Computed values

rev-vdW-DF2 gives the reaction Mo((CH3)3CNH)((CH3)3CN)(NH2)* → Mo((CH3)3CN)(NH2)* + (CH3)3CNH* on Mo/N-terminated β-Mo2N(001) (remark: the program warned about an electronic state) a molybdenum-nitrogen distance in the activated complex (bond being broken) of 3.08 Å, a ν_imag of the transition state (magnitude, slab frozen) of 93 cm^-1, a q_Bader(ads) at the TS of -0.99 e and a change in forward activation energy on including zero-point energy of -0.06 eV.

rev-vdW-DF2 gives the reaction Mo((CH3)3CN)2(N(CH3)2)2* → Mo((CH3)3CN)(N(CH3)2)2* + (CH3)3CN* on Mo(110) precovered with 9.1 NH per nm² (1.75 nm² of surface per periodic cell) (remark: the layer rearranges into a higher form than its reference, and a lower one may exist) a molybdenum-nitrogen distance in the activated complex (bond being broken) of 3.35 Å, a ν_imag of the transition state (magnitude, slab frozen) of 85 cm^-1, a q_Bader(ads) at the TS of -1.61 e and a change in forward activation energy on including zero-point energy of 0.14 eV.